Simulation summary

Crystal; Symmetry; Theory; Result
Sr3Ag9Zn2; Immm; r²SCAN; "field gradient Vzz (Zn) 4.36 ×10²¹ V/m²; field gradient's asymmetry (Zn) 0.34; quadrupole coupling size (Zn) 12.9 MHz; highest NQR line (Zn) 3.78 MHz"
lanthanum nickel gold germanide LaNiAuGe2; P4/nmm; r²SCAN; "field gradient Vzz (La) 1.71 ×10²¹ V/m²; field gradient's asymmetry (La) 0.00; quadrupole coupling size (La) 8.50 MHz; highest NQR line (La) 1.82 MHz; field gradient Vzz (Ni) -1.57 ×10²¹ V/m²; field gradient's asymmetry (Ni) 0.00"
lead ruthenium chloride Pb2RuCl8; C2/m; r²SCAN+rVV10; "field gradient Vzz (Pb) -12.7 ×10²¹ V/m²; field gradient's asymmetry (Pb) 0.52; field gradient Vzz (Ru) 10.3 ×10²¹ V/m²; field gradient's asymmetry (Ru) 0.09; quadrupole coupling size (Ru) 114 MHz; highest NQR line (Ru) 34.2 MHz"
scandium hafnium niobium carbide ScHfNb2C4; R3m; r²SCAN; "field gradient Vzz (Sc) 0.31 ×10²¹ V/m²; field gradient's asymmetry (Sc) 0.00; quadrupole coupling size (Sc) 1.63 MHz; highest NQR line (Sc) 0.349 MHz; field gradient Vzz (Hf) 5.02 ×10²¹ V/m²; field gradient's asymmetry (Hf) 0.00"
Fe5SiB2; I4/mcm; r²SCAN; "field gradient Vzz (Si) 1.13 ×10²¹ V/m²; field gradient's asymmetry (Si) 0.00; field gradient Vzz (B) 0.17 ×10²¹ V/m²; field gradient's asymmetry (B) 0.18; quadrupole coupling size (B) 0.172 MHz; highest NQR line (B) 0.086 MHz"
CrGeAsO; Pmc21; r²SCAN; "field gradient Vzz (O) 6.86 ×10²¹ V/m²; field gradient's asymmetry (O) 0.00; quadrupole coupling size (O) 4.25 MHz; highest NQR line (O) 1.27 MHz"
RbAg2IrCl6; R-3; r²SCAN+rVV10; "field gradient Vzz (Rb) -2.23 ×10²¹ V/m²; field gradient's asymmetry (Rb) 0.00; quadrupole coupling size (Rb) 7.19 MHz; highest NQR line (Rb) 3.59 MHz; field gradient Vzz (Ag) 4.39 ×10²¹ V/m²; field gradient's asymmetry (Ag) 0.00"
RhAg3Zn4; P4/mmm; r²SCAN; "field gradient Vzz (Rh) 2.57 ×10²¹ V/m²; field gradient's asymmetry (Rh) 0.00"
Ba2PdO4; I4/mmm; r²SCAN; "field gradient Vzz (Ba) -1.56 ×10²¹ V/m²; field gradient's asymmetry (Ba) 0.00; quadrupole coupling size (Ba) 8.93 MHz; highest NQR line (Ba) 4.46 MHz"
zinc tin fluoride Zn2SnF6; P-31m; r²SCAN; "field gradient Vzz (Zn) 0.99 ×10²¹ V/m²; field gradient's asymmetry (Zn) 0.00; quadrupole coupling size (Zn) 2.92 MHz; highest NQR line (Zn) 0.875 MHz; field gradient Vzz (Sn) -1.56 ×10²¹ V/m²; field gradient's asymmetry (Sn) 0.00"
strontium silver nickel oxide SrAg3Ni4O12; Im-3; r²SCAN+U; "field gradient Vzz (Ag) -7.58 ×10²¹ V/m²; field gradient's asymmetry (Ag) 0.25; field gradient Vzz (Sr) 0.00 ×10²¹ V/m²; field gradient Vzz (Ni) -1.26 ×10²¹ V/m²; field gradient's asymmetry (Ni) 0.00; quadrupole coupling size (Ni) 4.95 MHz"
ErCd2; P6/mmm; r²SCAN; "field gradient Vzz (Cd) 13.3 ×10²¹ V/m²; field gradient's asymmetry (Cd) 0.00"